Simulation summary

Calculations on Sr2RhZn4Ga3 (P-4m2, no. 115) with r2SCAN yield a states at the Fermi level of 0.38 per eV per atom.
Calculations on Ca2IrZn2 (C2/m, no. 12) with r2SCAN yield a states at the Fermi level of 0.43 per eV per atom.
With r2SCAN, we obtain for IrPt2 (I4/mmm, no. 139) a states at the Fermi level of 1.74 per eV per atom.
With r2SCAN, we obtain for Ca3Pt8Cu (R3m, no. 160) a states at the Fermi level of 0.61 per eV per atom.
Calculations on CuAuSn (I4/mmm) with r2SCAN yield a states at the Fermi level of 0.29 per eV per atom.
Calculations on LaZr3 (P4/mmm, no. 123) with r2SCAN yield a states at the Fermi level of 1.29 per eV per atom.
Calculations on Ni12Zn3Ga (P4/mmm) with r2SCAN yield a states at the Fermi level of 0.63 per eV per atom.
Calculations on AgGa8Al6 (P-3) with r2SCAN yield a states at the Fermi level of 0.30 per eV per atom.
With r2SCAN, we obtain for Ag13Au2 (P-1, no. 2) a states at the Fermi level of 0.25 per eV per atom.
Calculations on Sr8Mg2Ag (C2/m, no. 12) with r2SCAN yield a states at the Fermi level of 1.19 per eV per atom.
With r2SCAN, we obtain for YPd2Ag (P4/mmm, no. 123) a states at the Fermi level of 0.45 per eV per atom.
Calculations on LaRh2GaSn (P4/nmm, no. 129) with r2SCAN yield a states at the Fermi level of 0.78 per eV per atom.
With r2SCAN, we obtain for Ca2Al3Ge (Pmm2, no. 25) a states at the Fermi level of 0.38 per eV per atom.
Calculations on Y2HfPt3Si4 (P-4m2, no. 115) with r2SCAN yield a states at the Fermi level of 0.32 per eV per atom.
Calculations on Ti2CrFeIr2Al2 (P-4m2, no. 115) with r2SCAN yield a states at the Fermi level of 0.22 per eV per atom.
Calculations on Ca3Pt2Sn4 (C2/m, no. 12) with r2SCAN yield a states at the Fermi level of 0.38 per eV per atom.
Calculations on FePd3Pt2 (Cmmm, no. 65) with r2SCAN yield a states at the Fermi level of 0.71 per eV per atom.
With r2SCAN, we obtain for LaMg2Ge (P4/mmm, no. 123) a states at the Fermi level of 0.41 per eV per atom.
Calculations on Ca2CeTaN4 (P2/m) with r2SCAN yield a states at the Fermi level of 0.36 per eV per atom.
With r2SCAN+rVV10, we obtain for Ba3SiO (Pm-3m) a states at the Fermi level of 0.024 per eV per atom.
Calculations on Fe2Ge (P-62m, no. 189) with r2SCAN yield a states at the Fermi level of 0.40 per eV per atom.
Calculations on La6FeAs2 (P-62m, no. 189) with r2SCAN+rVV10 yield a states at the Fermi level of 0.95 per eV per atom.
With r2SCAN, we obtain for CaCoZn2Ga (P4/mmm) a states at the Fermi level of 0.35 per eV per atom.
Calculations on LaPdGe (I41md, no. 109) with r2SCAN yield a states at the Fermi level of 0.55 per eV per atom.